Relaxed structures from a DFT study of an ordered monolayer of the thiol C6HF5S (R-SH → RS* + H*, R = pentafluorophenyl, H* on a surface anion) on bare monoclinic WO3(001)

They can include metastable forms, forms that only their symmetry keeps from distorting, and reference structures, such as a clean host or a free molecule. Many lattices were held, and may come from another functional. Learned potentials proposed many of the starting structures, and made any amorphous part.

A slab (12 C, 10 F, 2 H, 48 O, 2 S and 16 W atoms), relaxed in rev-vdW-DF2 with the first 32 atoms held:
90
Lattice="5.1873 5.2081 0 -5.2289 5.2081 0 0 0 42" pbc="T T F"
O -1.098 1.441 1.007
O -0.805 6.32 1
O -2.29 4.812 2.746
O 2.88 4.854 2.699
W -1.08 6.256 2.661
W 4.048 6.331 2.661
O -4.856 5.127 2.781
O -2.564 7.489 2.782
O 0.109 2.528 3.24
O 0.368 5.108 3.168
O 2.628 7.508 3.171
O 0.051 7.768 3.194
W 1.564 3.659 3.407
W -3.744 3.763 3.408
O 4.067 5.947 4.964
O -1.424 6.228 4.975
O 1.916 3.687 5.095
O -3.694 4.072 5.104
W -1.072 1.102 6.664
O 0.459 2.131 6.727
O -2.209 2.538 6.728
O 0.05 4.708 6.725
W -1.014 6.202 6.665
O 0.395 7.387 6.666
O 2.626 5.152 7.223
O -2.19 7.699 7.233
O -0.018 9.959 7.222
W 1.601 3.622 7.293
W -3.709 3.694 7.293
O -2.533 5.107 7.284
O -0.984 1.367 8.868
O -0.675 6.237 8.857
O 1.205 3.579 9.014
O 1.504 8.461 9.003
O -2.039 4.608 10.642
O 3.123 4.652 10.567
W -1.017 6.173 10.592
W 4.218 6.159 10.588
O -4.636 5.124 10.663
O -2.551 7.257 10.656
O 0.548 5.147 11.119
O 2.678 7.23 11.119
O 0.024 7.736 11.138
O 0.085 2.482 11.212
W 1.592 3.581 11.182
W 1.591 8.757 11.183
O 4.212 5.764 12.778
O -1.347 6.095 12.781
O 1.992 3.578 12.902
O -3.517 3.886 12.915
O 0.114 2.458 14.545
W -1.014 6.186 14.506
W 4.225 6.151 14.493
O 0.526 5.105 14.649
O 0.047 7.713 14.627
O 2.688 7.234 14.663
W 1.618 3.573 15.15
O -2.017 4.644 15.12
O -4.694 5.115 15.086
O -2.519 7.221 15.077
W -3.58 3.571 15.162
O 3.14 4.691 15.162
O 1.191 3.565 16.826
O 1.53 8.416 16.851
H 0.015 4.875 17.508
S -0.93 5.864 17.498
S 3.88 6.328 17.539
H 2.898 7.277 17.564
F -3.98 5.321 18.496
F -1.902 8.433 18.452
C -0.242 6.794 18.828
C -0.377 1.783 18.88
C -0.873 7.979 19.205
C 0.806 1.145 19.251
F -1.993 3.446 19.421
F 1.423 5.173 19.353
C -0.834 2.807 19.712
C 0.787 6.332 19.651
C -3.727 6.696 20.403
C -0.524 8.668 20.36
F 4.042 4.581 20.716
F -2.606 6.03 20.751
C 1.169 7.017 20.801
C -0.144 3.181 20.862
C 1.033 2.523 21.21
C 0.514 8.193 21.159
F -0.6 4.193 21.628
F 2.184 6.558 21.56
F 1.719 2.892 22.307
F 0.889 8.875 22.256

A slab (12 C, 10 F, 2 H, 48 O, 2 S and 16 W atoms), relaxed in rev-vdW-DF2 with the first 32 atoms held:
90
Lattice="5.1873 5.2081 0 -5.2289 5.2081 0 0 0 42" pbc="T T F"
O -1.098 1.441 1.007
O -0.805 6.32 1
O -2.29 4.812 2.746
O 2.88 4.854 2.699
W -1.08 6.256 2.661
W 4.048 6.331 2.661
O -4.856 5.127 2.781
O -2.564 7.489 2.782
O 0.109 2.528 3.24
O 0.368 5.108 3.168
O 2.628 7.508 3.171
O 0.051 7.768 3.194
W 1.564 3.659 3.407
W -3.744 3.763 3.408
O 4.067 5.947 4.964
O -1.424 6.228 4.975
O 1.916 3.687 5.095
O -3.694 4.072 5.104
W -1.072 1.102 6.664
O 0.459 2.131 6.727
O -2.209 2.538 6.728
O 0.05 4.708 6.725
W -1.014 6.202 6.665
O 0.395 7.387 6.666
O 2.626 5.152 7.223
O -2.19 7.699 7.233
O -0.018 9.959 7.222
W 1.601 3.622 7.293
W -3.709 3.694 7.293
O -2.533 5.107 7.284
O -0.984 1.367 8.868
O -0.675 6.237 8.857
O 1.217 3.575 9.016
O 1.504 8.458 9.003
W -0.954 0.954 10.59
O -2.035 4.606 10.632
O 3.135 4.651 10.583
W -1.021 6.173 10.589
O -4.626 5.127 10.659
O -2.547 7.258 10.689
O 0.558 5.16 11.09
O 2.681 7.227 11.12
O 0.025 7.739 11.143
O 0.087 2.493 11.202
W 1.593 3.599 11.188
W 1.597 8.75 11.181
O 4.246 5.775 12.779
O -1.298 6.028 12.782
O 1.939 3.628 12.917
O -3.499 3.886 12.913
W -0.857 0.872 14.511
W -0.958 6.157 14.499
O 0.582 7.193 14.541
O -1.947 2.433 14.645
O 0.643 1.968 14.663
O 0.123 4.613 14.835
O -1.98 7.662 14.961
W -3.47 3.497 15.143
O 2.768 5.105 15.108
O 0.129 9.788 15.058
W 1.673 3.556 15.188
O -2.407 5.066 15.202
O 1.688 8.255 16.812
O 1.53 3.344 16.896
S 4.018 6.103 17.476
H 3.051 7.068 17.499
H -2.117 7.355 17.617
S -1.22 6.334 17.694
F -4.03 4.873 18.638
C -0.216 1.551 18.806
F 1.224 5.235 18.822
F -1.603 3.458 19.11
C -0.333 6.995 19.064
C -4.373 6.007 19.29
C -0.562 2.698 19.521
F 3.363 3.567 19.453
C 0.809 6.328 19.505
C -0.764 8.082 19.829
C -3.68 6.361 20.441
C 1.506 6.717 20.642
C 0.118 3.073 20.676
F -2.665 5.596 20.893
F 2.601 6.035 21.036
C -0.093 8.48 20.983
C 1.182 2.302 21.138
F -0.239 4.189 21.345
C 1.055 7.803 21.389
F -0.535 9.534 21.7
F 1.865 2.676 22.234
F 1.724 8.194 22.487

A slab (12 C, 10 F, 2 H, 48 O, 2 S and 16 W atoms), relaxed in rev-vdW-DF2 with the first 32 atoms held:
90
Lattice="5.1873 5.2081 0 -5.2289 5.2081 0 0 0 42" pbc="T T F"
O -1.098 1.441 1.007
O -0.805 6.32 1
O -2.29 4.812 2.746
O 2.88 4.854 2.699
W -1.08 6.256 2.661
W 4.048 6.331 2.661
O -4.856 5.127 2.781
O -2.564 7.489 2.782
O 0.109 2.528 3.24
O 0.368 5.108 3.168
O 2.628 7.508 3.171
O 0.051 7.768 3.194
W 1.564 3.659 3.407
W -3.744 3.763 3.408
O 4.067 5.947 4.964
O -1.424 6.228 4.975
O 1.916 3.687 5.095
O -3.694 4.072 5.104
W -1.072 1.102 6.664
O 0.459 2.131 6.727
O -2.209 2.538 6.728
O 0.05 4.708 6.725
W -1.014 6.202 6.665
O 0.395 7.387 6.666
O 2.626 5.152 7.223
O -2.19 7.699 7.233
O -0.018 9.959 7.222
W 1.601 3.622 7.293
W -3.709 3.694 7.293
O -2.533 5.107 7.284
O -0.984 1.367 8.868
O -0.675 6.237 8.857
O 1.205 3.58 9.014
O 1.505 8.459 9.003
O -2.038 4.609 10.643
O 3.121 4.652 10.565
W -1.025 6.181 10.59
W 4.22 6.157 10.588
O -4.635 5.123 10.658
O -2.555 7.258 10.653
O 0.546 5.15 11.122
O 2.677 7.229 11.121
O 0.022 7.738 11.134
O 0.084 2.483 11.212
W 1.585 3.59 11.183
W 1.595 8.756 11.18
O 4.219 5.757 12.769
O -1.349 6.095 12.781
O 1.992 3.581 12.902
O -3.519 3.887 12.913
W -0.945 6.118 14.492
W 4.299 6.084 14.496
O 0.564 7.199 14.529
O 0.636 1.944 14.624
O -1.974 2.415 14.637
O 0.14 4.584 14.662
W -3.509 3.5 15.14
O 2.758 5.077 15.1
O -1.986 7.613 15.083
O 0.11 9.793 15.07
W 1.691 3.508 15.156
O -2.4 5.027 15.172
O 1.336 3.437 16.848
O 1.665 8.266 16.814
S -0.757 5.779 17.539
S 3.979 6.159 17.478
H 2.988 7.102 17.493
H 0.195 4.799 17.559
F -3.862 5.186 18.418
F -1.772 8.327 18.508
C -0.271 1.637 18.803
C -0.089 6.71 18.878
C 0.916 1.006 19.175
F -1.889 3.301 19.337
C -0.734 7.888 19.256
F 1.586 5.101 19.41
C -0.728 2.666 19.629
C 0.94 6.256 19.705
C -3.618 6.563 20.326
C -0.389 8.582 20.409
F -2.496 5.901 20.677
C -0.037 3.049 20.775
F 4.166 4.489 20.763
C 1.315 6.945 20.855
C 1.14 2.393 21.127
C 0.652 8.117 21.21
F -0.495 4.063 21.537
F 2.331 6.492 21.617
F 1.827 2.768 22.222
F 1.019 8.801 22.309

A slab (6 C, 5 F, 1 H, 48 O, 1 S and 16 W atoms), relaxed in rev-vdW-DF2 with the first 32 atoms held:
77
Lattice="5.1873 5.2081 0 -5.2289 5.2081 0 0 0 42" pbc="T T F"
O -1.098 1.441 1.007
O -0.805 6.32 1
O -2.29 4.812 2.746
O 2.88 4.854 2.699
W -1.08 6.256 2.661
W 4.048 6.331 2.661
O -4.856 5.127 2.781
O -2.564 7.489 2.782
O 0.109 2.528 3.24
O 0.368 5.108 3.168
O 2.628 7.508 3.171
O 0.051 7.768 3.194
W 1.564 3.659 3.407
W -3.744 3.763 3.408
O 4.067 5.947 4.964
O -1.424 6.228 4.975
O 1.916 3.687 5.095
O -3.694 4.072 5.104
W -1.072 1.102 6.664
O 0.459 2.131 6.727
O -2.209 2.538 6.728
O 0.05 4.708 6.725
W -1.014 6.202 6.665
O 0.395 7.387 6.666
O 2.626 5.152 7.223
O -2.19 7.699 7.233
O -0.018 9.959 7.222
W 1.601 3.622 7.293
W -3.709 3.694 7.293
O -2.533 5.107 7.284
O -0.984 1.367 8.868
O -0.675 6.237 8.857
O 1.194 3.582 9.012
O 1.523 8.448 9
O 3.111 4.652 10.552
O -4.624 5.107 10.619
W 4.243 6.13 10.577
W -1.028 6.201 10.593
O -2.554 7.269 10.637
O -2.032 4.615 10.655
O 0.534 5.146 11.137
O 0.038 7.738 11.123
O 0.092 2.461 11.222
W 1.573 3.596 11.186
O 2.7 7.222 11.152
W 1.626 8.74 11.181
O 4.263 5.651 12.746
O -1.367 6.159 12.788
O 1.991 3.587 12.902
O -3.524 3.898 12.909
W 4.255 6.072 14.446
O 0.122 2.406 14.546
W -1.054 6.24 14.524
O 0.492 5.114 14.624
O 2.742 7.224 14.587
O 0.079 7.716 14.638
W -3.513 3.527 15.144
O -2.029 4.672 15.092
O -4.706 5.078 15.132
O -2.524 7.268 15.099
W 1.553 3.616 15.153
O 3.108 4.73 15.209
O 1.112 3.588 16.815
O 1.665 8.343 16.826
S -0.589 6.16 17.457
H 0.395 7.112 17.472
F -0.701 9.213 17.969
C -1.784 7.119 18.34
C -1.698 8.501 18.541
F -2.981 5.116 18.774
C -2.868 6.454 18.924
C 2.586 3.982 19.296
F 2.667 5.322 19.419
C 1.401 1.919 19.673
C 1.515 3.295 19.863
F 0.366 1.247 20.215
F 0.577 3.962 20.557

A slab (6 C, 5 F, 1 H, 48 O, 1 S and 16 W atoms), relaxed in rev-vdW-DF2 with the first 32 atoms held:
77
Lattice="5.1873 5.2081 0 -5.2289 5.2081 0 0 0 42" pbc="T T F"
O -1.098 1.441 1.007
O -0.805 6.32 1
O -2.29 4.812 2.746
O 2.88 4.854 2.699
W -1.08 6.256 2.661
W 4.048 6.331 2.661
O -4.856 5.127 2.781
O -2.564 7.489 2.782
O 0.109 2.528 3.24
O 0.368 5.108 3.168
O 2.628 7.508 3.171
O 0.051 7.768 3.194
W 1.564 3.659 3.407
W -3.744 3.763 3.408
O 4.067 5.947 4.964
O -1.424 6.228 4.975
O 1.916 3.687 5.095
O -3.694 4.072 5.104
W -1.072 1.102 6.664
O 0.459 2.131 6.727
O -2.209 2.538 6.728
O 0.05 4.708 6.725
W -1.014 6.202 6.665
O 0.395 7.387 6.666
O 2.626 5.152 7.223
O -2.19 7.699 7.233
O -0.018 9.959 7.222
W 1.601 3.622 7.293
W -3.709 3.694 7.293
O -2.533 5.107 7.284
O -0.984 1.367 8.868
O -0.675 6.237 8.857
O 1.198 3.587 9.013
O 1.506 8.462 9.003
O -2.047 4.616 10.648
O 3.112 4.658 10.569
W -1.037 6.195 10.584
W 4.217 6.158 10.59
O -2.563 7.269 10.633
O -4.641 5.123 10.667
O 0.531 5.153 11.133
O 2.678 7.231 11.127
O 0.02 7.739 11.13
O 0.081 2.482 11.216
W 1.574 3.6 11.186
W 1.595 8.758 11.191
O 4.215 5.745 12.792
O -1.389 6.129 12.758
O 1.987 3.582 12.903
O -3.524 3.878 12.923
W -0.999 6.137 14.463
W 4.295 6.06 14.523
O 0.604 1.969 14.633
O -1.999 2.396 14.648
O 0.521 7.206 14.621
O 0.126 4.623 14.655
O 2.762 5.064 15.136
O -2.024 7.601 15.099
O 0.134 9.811 15.099
W -3.49 3.479 15.193
W 1.649 3.537 15.168
O -2.378 5.029 15.213
O 1.304 3.446 16.854
O 1.713 8.308 16.868
S -0.737 1.474 17.547
H 0.392 0.744 17.727
F -0.885 8.84 17.767
C 3.47 4.274 18.572
C 3.405 5.67 18.557
F -2.534 7.368 19.327
C 2.633 3.507 19.373
C 2.471 6.281 19.405
F 2.42 7.622 19.514
C 1.677 4.134 20.168
C 1.599 5.525 20.187
F 0.829 3.398 20.909
F 0.701 6.136 20.985

A slab (6 C, 5 F, 1 H, 48 O, 1 S and 16 W atoms), relaxed in rev-vdW-DF2 with the first 32 atoms held:
77
Lattice="5.1873 5.2081 0 -5.2289 5.2081 0 0 0 42" pbc="T T F"
O -1.098 1.441 1.007
O -0.805 6.32 1
O -2.29 4.812 2.746
O 2.88 4.854 2.699
W -1.08 6.256 2.661
W 4.048 6.331 2.661
O -4.856 5.127 2.781
O -2.564 7.489 2.782
O 0.109 2.528 3.24
O 0.368 5.108 3.168
O 2.628 7.508 3.171
O 0.051 7.768 3.194
W 1.564 3.659 3.407
W -3.744 3.763 3.408
O 4.067 5.947 4.964
O -1.424 6.228 4.975
O 1.916 3.687 5.095
O -3.694 4.072 5.104
W -1.072 1.102 6.664
O 0.459 2.131 6.727
O -2.209 2.538 6.728
O 0.05 4.708 6.725
W -1.014 6.202 6.665
O 0.395 7.387 6.666
O 2.626 5.152 7.223
O -2.19 7.699 7.233
O -0.018 9.959 7.222
W 1.601 3.622 7.293
W -3.709 3.694 7.293
O -2.533 5.107 7.284
O -0.984 1.367 8.868
O -0.675 6.237 8.857
O 1.193 3.58 9.012
O 1.522 8.454 9.001
O 3.11 4.65 10.544
O -4.627 5.112 10.632
W 4.231 6.132 10.577
W -1.025 6.205 10.594
O -2.557 7.266 10.637
O -2.032 4.617 10.662
O 0.537 5.149 11.133
O 2.693 7.223 11.143
O 0.035 7.742 11.121
O 0.086 2.464 11.223
W 1.569 3.592 11.182
W 1.624 8.75 11.184
O 4.241 5.663 12.739
O -1.355 6.16 12.794
O 1.994 3.586 12.896
O -3.519 3.892 12.916
W 4.303 6.016 14.452
W -0.974 6.183 14.519
O 0.592 1.956 14.634
O -1.963 2.377 14.605
O 0.145 4.637 14.618
O 0.556 7.242 14.564
W -3.444 3.485 15.147
O 2.783 5.079 15.144
O -2.034 7.639 15.09
O 0.143 9.817 15.114
W 1.62 3.543 15.155
O -2.384 5.031 15.171
O 1.253 3.469 16.834
O 1.767 8.262 16.819
S -0.452 6.052 17.445
H 0.526 7.01 17.456
F -0.614 9.109 17.97
C -1.646 6.99 18.351
C -1.586 8.372 18.555
F -2.794 4.961 18.804
C -2.709 6.302 18.948
C 2.691 3.833 19.318
F 2.744 5.174 19.44
C 1.551 1.746 19.705
C 1.638 3.125 19.892
F 0.537 1.051 20.256
F 0.69 3.775 20.591
